Simulation summary

Within linear response in r2SCAN, V3WAl2C2 [P3m1] is found to have a dimensionless e-ph coupling constant of 0.31. Within r²SCAN, the (001) face of YNiC [P42/mmc] (nonmagnetic calculation) is found to have an electron work function of 2.15 eV. Mn4Fe3Al [Fmmm] was studied in r²SCAN, where its incompressibility equals 120 GPa. Within HSE06, ordered In0.5Ga1.5O3 [Cm] is found to have a net magnetization of 0.00 μB/atom. Within r2SCAN+rVV10, Ag2HgGeTe3S [Cm] is found to have an atomic volume of 29.0 A^3/atom. Within r²SCAN, Hf3CuO [Cmcm] is found to have an incompressibility of 170 GPa. Au2ZrAl [Fm-3m] (gap: HSE06) was studied in r2SCAN, with independent particles, where its absorber thickness for OD = 3 at λ = 193 nm equals 48 nm, its refractive index n of the film at 193 nm equals 1.90 and its film extinction coefficient at 193 nm equals 2.23. Y6MgNi2 [Immm] was studied in r²SCAN, where its enthalpy of formation equals -0.19 eV/atom. Within r²SCAN, TaV2C [C2/m] is found to have a ρ(300 K) for 8 nm × 8 nm wire from r2SCAN of 27.3 μΩ-cm. MnP-type NiSi was studied in phonons alone in r2SCAN, at 300 K, where its electron MFP at 300 K from r²SCAN equals 14.6 nm. CsHg2Br5 [P21/m] was studied in G0W0 with spin-orbit coupling, where its calculated E_gap equals 3.83 eV. Within r2SCAN+U, CoSO4 [Cmcm] is found to have a maximum on-site magnetic moment of 2.62 μB, a μ_0M_s of 0.00 T and an E(lowest non-FM order) − E(FM) of -7 meV per magnetic atom. As measured, it has an ordered moment of 3.3 μB (α, for Co, 4.2 K).